Simulation summary

Crystal; Symmetry; Theory; Remark; Heat of formation [eV per atom]
Ga4SeS3; P3m1; DFT-PBEsol; doubtful: it includes the strain energy of another functional's geometry; -0.67
HfSi3C2Ge2; P3m1; DFT-PBE; -; 0.10
HfP2S6; Fdd2; DFT-r2SCAN; doubtful: it includes the strain energy of another functional's geometry; -0.83
silver metasilicate (Ag2SiO3); Cmcm; SevenNet-l3i5 (machine-learned potential); -; -1.38
Nb5N6; P6_3/mcm; PET-OMat-S (machine-learned potential); -; -1.05
Hf2TiO6; P-3m1; SevenNet-l3i5 (machine-learned potential); -; -3.22
NiCu; P4/nmm; SevenNet-0 (machine-learned potential); -; 0.01
VNiAu; Imm2; rSCAN; doubtful: it includes the strain energy of another functional's geometry; -0.06